Simulation summary

HSE06 gives substitutional As on the Ga site near the As-terminated GaAs(001) surface covered with Al2O3 (5.2 Å toward the GaAs interior from interface 2, at the lower, As-terminated (001) face of GaAs against Al2O3, 4 As neighbour shell) (remark: one site in one model; this method missed its lab check) a Franck–Condon (vertical) charge transition level, +2 → +1, above the GaAs valence band edge of 0.51 eV, an E_relax after vertical transition (+2 → +1) of 0.19 eV, a Franck–Condon (vertical) charge transition level, +1 → +2, above the GaAs valence band edge of 0.13 eV, an E_relax after vertical transition (+1 → +2) of 0.19 eV and a ΔQ (+2/+1) of 2.3 amu^½ Å.